Simulation summary

* tetragonal Ba2RhPdGa (P4/nmm, tetragonal): vdW-DF2 (remark: doubtful) density of states N(E) averaged over approximately E_F ± 0.2 eV 0.400 states/eV per atom